Formula & Space group & System & Theory & Calculated largest E_g near the Fermi energy [eV] & Calculated electronic gap between occupied and empty levels [eV] \\
\hline
LaAuS2 & Pc & neutral S interstitial, 32-atom cell & DFT-HSE06 & 2.712 & 2.712 \\